[r2SCAN meta-GGA] ScRuGa(101) surface [Imma, No. 74], Sc-terminated, with Ru₂Ga beneath: work function φ = 2.57 eV
[r²SCAN with HSE06 band edges] ordered Ga₀.₂₅Al₁.₇₅O₃ [R3̄, No. 148], Dy(Ga) center: PL band width W(300 K) for electron capture by the +1 state = 0.89 eV
[r²SCAN with HSE06 band edges] dmitryivanovite (calcium monoaluminate), Si(Al) center, 4e site at (0.23, 0.06, 0.37), most favorable growth conditions for the defect (remark: further charges may be stable): midgap formation energy = -0.82 eV
[r2SCAN meta-GGA] Cu₂ZnSiTe₂Se₂(100) surface [Fmm2, No. 42], terminated by a half-occupied layer of Cu, with Se beneath: azimuthally averaged tensile surface stress = 0.1 N/m
[r2SCAN meta-GGA] zircon-type ytterbium vanadate(110) surface, terminated by a half-occupied layer of O, with a half-occupied layer of YbV, a half-occupied layer of O and 2 O beneath: m_loc of the uppermost Yb sites = 0.91 μB
[r2SCAN meta-GGA] Hg2ZnO3 [Cmc21], (100) surface, ending in Hg over O: perpendicular relaxation of the outermost mercury atoms away from the slab's central plane = -0.20 Å
[HSE06 hybrid DFT] InGaZnO₄ (indium gallium zinc oxide) [P2/m, No. 10], Hᵢ-W(In) pair, modeled as an ordered alloy: binding energy for W(In) (q = +2) + Hᵢ (q = +1) → (W(In)-Hᵢ) (q = +3) (energy cost of separating the pair) = -0.36 eV, binding energy for W(In) (q = +1) + Hᵢ (q = +1) → (W(In)-Hᵢ) (q = +2) (energy cost of separating the pair) = -0.19 eV
[HSE06 hybrid DFT] ScSbSe3 [P21/m], F on Se's site, site 2e at 0.09 0.25 0.83: (+/0) CTL above the VBM = 0.60 eV, (+/0) CTL below the CBM = 0.53 eV, (0/-) CTL above the VBM = 1.13 eV, (0/-) CTL below the CBM = 0.01 eV
[r²SCAN with HSE06 band edges] MgGa2SiN4 [I-42m], Al on Mg's site, in the growth that favours it most: defect formation energy at the valence band maximum (q = +1) = -2.63 eV, defect formation energy at the valence band maximum (q = 0) = 1.51 eV
[r²SCAN+rVV10 with HSE06 band edges] Cs₂Sn(NH₂)₆ [P3̄, No. 147], Al(Sn) center, assuming phase equilibrium with the bulk decomposition products: midgap formation energy = 1.84 eV
[r2SCAN meta-GGA] delafossite CuScO2 [R-3m], (01-12) surface, ending in O over CuSc: specific surface energy = 0.86 J m-2
[HSE06 hybrid DFT] LaCrS3 [Pnma], (100) surface, ending in S over La, from the bulk band edges: CBM depth below vacuum = 4.65 eV
[r²SCAN+rVV10] PbCl2-type BaBrCl [Pnma], (001) surface, ending in Cl over Ba, from the bulk band edges: CBM depth below vacuum = 1.24 eV
[HSE06 hybrid DFT] CoZr₂S₄(100) surface [Cm, No. 8], Co-terminated, with Co and 4 S beneath, from the bulk band edges: VBM depth below vacuum = 4.39 eV
[HSE06 hybrid DFT] wurtzite zinc monoxide [P6₃mc, No. 186], Hᵢ-Si(Zn) pair: spin magnetic moment in the +3 charge state = 0 μB, spin magnetic moment in the +1 charge state = 0 μB
[r2SCAN meta-GGA] Cs3NaMo2O8 [P-3m1], (0001) surface, ending in half a plane of Cs over O: energy of occupied surface states above the valence band maximum = 0.12 eV, azimuthally averaged tensile surface stress = 0.0 N/m